First-principles data

Cu(111) (clean surface), surface Cu atom (bonded to H and 9 Cu, and to Si of the adsorbate; 0.1 Å above the adsorbate-free surface's top heavy atom) beside the adsorbed product of the step SiH2Cl* → SiH2* + Cl* (earlier: SiH2Cl2 dissociates at its bond to Cl), at a coverage of 1.14/nm² by PBEsol ΔSCF on r2SCAN+rVV10 geometries (remark: its lab check passed, but had no case like this; the product may have lower forms) → BE(Cu 2p3/2) relative to the Fermi edge with single-line experimental calibration 933.05 eV, binding energy offset of the copper 2p3/2 photoemission peak from the substrate's own peak 0.24 eV